Calculations on an O atom (bonded to 1 In and 2 Zn; 3.30 Å from the defect) at an O vacancy (charge 0; the missing O was bonded to 3 In and 1 Ga; nearest metals In at 1.6 Å, In at 2.2 Å, In at 2.5 Å, Ga at 2.6 Å and Zn at 3.4 Å) in amorphous InGaZnO4 of low density (4.75 g/cm³) with DFT-r2SCAN (remark: not checked against measurements; a learned potential made the glass; with the core hole its sign may differ) yield an initial-state O 1s binding-energy shift (relative to its element's mean in the defect-free film) of -0.37 eV and an initial-state O 1s binding-energy shift (relative to the same atom without the defect) of -0.19 eV.